Calculated properties

CuZn(110) on SiO2(0001) (quartz structure)
functional: r2SCAN+rVV10
remark: this method failed a lab check: a work of adhesion's change between two substrates
ideal work of separation (W_sep): 0.280 J/m²
work of adhesion (capped at twice the metal surface energy): 0.285 J/m²
contact angle θ: 145 deg

cubic zinc sulfide (110)/tetragonal terbium oxytelluride (101) interface
functional: r2SCAN+rVV10 with HSE06 band edges
remark: 4f levels left out
E_v(ZnS) - E_v(Tb2O2Te): -1.40 eV
E_c(ZnS) - E_c(Tb2O2Te): 0.237 eV